r2SCAN meta-GGA run on amorphous In-Ga-Zn-O (In:Ga:Zn = 1:3:6), Zn atom (bonded to 4 O; to 5 O without the defect; 3.15 Å from the defect) at interstitial H (charge -1; as a hydroxyl; nearest metals Zn at 2.5 Å, Zn at 2.6 Å, Zn at 2.7 Å, Ga at 2.8 Å and Ga at 2.8 Å) (remark: such values missed their lab check; a learned potential made the glass; metals trap two of the electrons, and in HSE06 such forms are almost never as stable as charge +1) finished: electric quadrupole interaction constant C_Q(⁶⁷Zn) = -16.1 MHz, EFG tensor asymmetry = 0.50
HSE06 on r²SCAN geometries run on amorphous In-Ga-Zn-O (In:Ga:Zn = 3:1:2), Zn atom (bonded to 4 O at 1.96 to 2.02 Å), pristine structure from quench run 1 (remark: such values missed their lab check; a learned potential made the glass) finished: electric quadrupole interaction constant C_Q(⁶⁷Zn) = -8.1 MHz